[r2SCAN+D3(BJ)-ATM] Mg₅Zn₄ [I4/mmm, #139], (100) slab, 17.5 Å film: workfunction = 3.64 eV
[HSE06 hybrid DFT] V₂MoCr [P4/mmm, #123], (110) slab, 8.4 Å film: workfunction = 4.74 eV
[HSE03] RuRh₂Pt₆ [C2/m, #12], (010) slab, 7.7 Å film: workfunction = 5.53 eV
[HSE12s] Sc₅MoN₆ [C2/m, #12], (010) slab, 4.7 Å film (remark: doubtful): workfunction = 2.33 eV
[r2SCAN+rVV10] Hf2ZrTiN4 [R-3m], (11-20) surface, 7.9 Å film: workfunction = 3.42 eV
[r2SCAN meta-GGA] Ni₈Sb [I4/mmm, #139], (001) slab, 7.2 Å film: workfunction = 4.86 eV
[BEEF-vdW] In5P3As2 [R-3m], (11-20) surface, 7.8 Å film: workfunction = 4.97 eV
[r2SCAN meta-GGA] ZrTiSn [P-62m, #189], (10-10) slab, 6.4 Å film: workfunction = 3.86 eV
[r2SCAN meta-GGA] BaAg₃In, (100) slab, about 8 Å thick: workfunction = 3.57 eV
[DFT (PBEsol)] LaRu₂B₂, (010) slab, about 9 Å thick, with Ce for the outermost La: workfunction = 4.27 eV
[HSE06 hybrid DFT] ZrGe₃ [Cmcm, #63], (001) slab, 11.5 Å film: workfunction = 4.33 eV
[HSE06 hybrid DFT] WSi₂C₃, (010) slab, about 14 Å thick (on the ordered crystal's own axes), with Sn for the outermost C: workfunction = 4.04 eV
[PBEsol+D3(BJ)] BaAg₂Ge₂ [I4/mmm, #139], (100) slab, 4.6 Å film: workfunction = 3.43 eV
[DFT-LDA] MgCoAs [Pnma, #62], (010) slab, 5.9 Å film: workfunction = 4.41 eV
[DFT (PBEsol)] Sc₆Te₂Se [C2/m, #12], (010) slab, 7.6 Å film: workfunction = 3.21 eV
[DFT (PBEsol)] NiCu2 [P-3m1], (0001) surface, 18.4 Å film: workfunction = 5.04 eV
[DFT-LDA] RhCu [I4₁/amd, #141], (100) slab, 11.1 Å film: workfunction = 5.16 eV
[r2SCAN+SOC] ordered Ba₀.₅Sr₀.₅PtGa [P-3m1, #164], (11-20) slab, 4.4 Å film: workfunction = 2.75 eV
[HSE06 hybrid DFT] Pt₃Zn₂, (0001) slab, about 11 Å thick ({111} on the underlying cubic axes), with Rh for the outermost Pt: workfunction = 5.07 eV
[HSE06 hybrid DFT] ordered Zr₀.₅Ti₀.₅Mn₂ [P-3m1, #164], (10-10) slab, 8.3 Å film: workfunction = 3.54 eV
[r2SCAN+rVV10] Nb₂Co₂GaSb [I-42d, #122], (110) slab, 6.1 Å film: workfunction = 4.25 eV
[HSE06 hybrid DFT] MgPtGa3 [I4mm], (100) surface, 5.7 Å film (remark: doubtful): workfunction = 3.94 eV
[DFT (PBEsol)] LaTiAlGe₂ [I-4m2, #119], (100) slab, 10.2 Å film: workfunction = 4.00 eV
[DFT (PBEsol)] TaNb2Mo3 [P4/mmm], (110) surface, 6.8 Å film: workfunction = 4.71 eV
[r2SCAN meta-GGA] EuNiGe3 [I4mm], (100) surface, 6.4 Å film: workfunction = 4.01 eV
[r2SCAN+rVV10] ordered Zr₀.₂₅Ti₀.₇₅Te₂, nanosheet: workfunction = 5.01 eV
[rMS-RPBEl] LiCu₂Si [Fm-3m, #225], (110) slab, 6.0 Å film: workfunction = 4.07 eV
[DFT-LDA] Ti2MoNi [P4/mmm], (110) surface, 4.4 Å film: workfunction = 4.53 eV
[BLYP] CaY₄Pt₅, (101) slab, about 10 Å thick ({510} on the underlying cubic axes), with Pd for the outermost Pt: workfunction = 2.75 eV
[DFT (PBEsol)] MgTiCuIn [P4mm, #99], (110) slab, 4.3 Å film: workfunction = 3.91 eV
[DFT (PBEsol)] Y₂ScGe₂ [P4/mbm, #127], (100) slab, 14.5 Å film: workfunction = 3.14 eV
[r2SCAN meta-GGA] MgHfZn2 [Fm-3m], (110) surface, 6.9 Å film: workfunction = 4.51 eV